DFT results

compound  space group  system  method  remark  result
Ba₃P₂Se₈  P2₁/c  Pm substitutional on Ba, lattice site 4e (0.08, 0.01, 0.15), growth environment where the defect forms most readily  r2SCAN+rVV10 with HSE06 band edges  further charges may be stable  formation energy with Fermi level at valence band top (charge +1) 0.16 eV; formation energy with Fermi level at valence band top (charge -1) 3.64 eV
KMo2O2Cl7  C2/c  (010) surface, ending in Cl (out of KCl3) over O2Cl2, 2 Mo, 2 Cl, KCl2 (out of KCl3) and KCl3  r2SCAN+U+rVV10  -  surface energy 0.17 J/m2